DFT (r2SCAN) predicts that SiGe<sub>3</sub>O<sub>8</sub> (space group No. 5) (uniaxial strain ε = +1% along [010]) has a hole mass (harmonic mean over directions) of 2.715 m_e, an energy relative to the unstrained cell of 0.070 meV/atom and a uniaxial stress, positive in tension of 0.413 GPa.
DFT (PBE) gives ZrTi<sub>3</sub>Si<sub>4</sub> (space group No. 6) (uniaxial strain ε = -2% along [010]) a lattice constant a of 5.114 Å, a lattice constant b of 3.615 Å, a lattice constant c of 6.737 Å, a density of 4.628 g/cm³, a mean distance to the nearest neighbour of 2.504 Å and a shortest distance from Ti to its first shell of neighbours of 2.559 Å.
revPBE+D3(BJ) gives LuGaPb (space group No. 74) a density of states within about 0.2 eV of the Fermi level of 0.574 states/eV per atom.
DFT (PBE) predicts that GeSi<sub>5</sub> (space group No. 38) has a lattice constant a of 6.412 Å, a lattice constant b of 3.882 Å, a lattice constant c of 20.17 Å, a density of 2.819 g/cm³ and a mean distance to the nearest neighbour of 2.371 Å.
In experiments on Ba2PbO4 (tetragonal, I4/mmm), the density is 7.34 g/cm³. DFT (r2SCAN) predicts that barium orthoplumbate (space group No. 55) has a density of 7.231 g/cm³, a mean distance to the nearest neighbour of 2.338 Å, a lattice constant a of 6.534 Å, a lattice constant b of 10.64 Å, a lattice constant c of 3.606 Å and a mean distance from the Ba site to its 7 nearest neighbours of 2.748 Å.
DFT (PBEsol) gives InGaSb<sub>2</sub> (space group No. 156) a volume of 32 Å³/atom.
PBE+D3(BJ) gives WMoSe<sub>4</sub> (space group No. 164) (+1.5% (0001) biaxial strain) an energy relative to the unstrained cell of 5.907 meV/atom and a mean in-plane stress, positive in tension of 3.220 GPa.
PBE+U gives Mn<sub>2</sub>PbSb<sub>3</sub>O<sub>8</sub> (space group No. 40) a net magnetic moment of 0.0 μB/atom.
MACE-MPA-0 (machine-learned potential) gives Al<sub>2</sub>PAs (space group No. 156) (+2% (0001) biaxial strain) a lowest optical phonon at the zone centre (negative if imaginary) of 98.02 cm⁻¹.
PET-MAD-S 1.6 (machine-learned potential) predicts that SnSi3 (space group P3m1) has a bulk modulus of 72 GPa.
DFT (r2SCAN) gives GeSiO4 (space group Cmmm) a volume of 9 Å³/atom.
In the lab, unstrained FeCr2Se4 (monoclinic, C2/m) shows an ordered moment of 3.4 μB (for Fe, neutron diffraction). DFT (r2SCAN) predicts that FeCr2Se4 (space group Fd-3m) (on the lattice of FeCr2S4) has a density of states within about 0.4 eV of the Fermi level of 0.376 states/eV per atom, a spin polarisation near the Fermi level of 80.46 % and a largest spin moment on one atom of 2.951 μB.
DFT (LDA) predicts that ScB<sub>5</sub>N<sub>6</sub> (space group No. 187) (in the unit cell of AlB<sub>5</sub>N<sub>6</sub>) (remark: doubtful) has a density of states within about 0.4 eV of the Fermi level of 0.085 states/eV per atom.
DFT (PBEsol) predicts that GaAlAsP (space group No. 25) (at 3 GPa) has a longest distance from P to its first shell of neighbours of 2.352 Å and a change in volume of -3.492 %.
DFT (PBE) gives ferruccite (NaBF4) (space group Cmcm) (-1% biaxial strain in the (001) plane) an energy relative to the unstrained cell of 0.967 meV/atom and a mean in-plane stress, positive in tension of -0.578 GPa.
DFT (PBEsol) gives BaCaCr<sub>2</sub>O<sub>6</sub> (space group No. 123) (remark: not the ground state) a formation energy of -2.4 eV/atom.